Simulation summary

At the rev-vdW-DF2//r²SCAN+rVV10 level, the reaction Al-O-H* + ZrCl4 → Al-O-ZrCl3* + HCl (next cycle's ligand exchange; following O-H* + AlMe3 → O-AlMe2* + CH4 and then O-AlMe2* + H2O → O-AlMe(OH)* + CH4 and then O-AlMe(OH)* + H2O → O-Al(OH)2* + CH4; the grafted Al is bonded to one O and one OH of the surface) on α-cristobalite SiO2(101) with 4.9 single silanols per nm² (1.63 nm² cell) (remark: r2SCAN+rVV10 missed its lab check on barriers; the starting surface has a lower form) shows a ΔE‡ relative to the adsorbed reactants of 0.98 eV, an energy of the transition state with respect to the infinitely separated reactants of -0.59 eV, a transition-state energy relative to the adsorbed products of 0.22 eV and an effective barrier with desorption included (largest climb from any state to a later one along the reaction path) of 1.17 eV.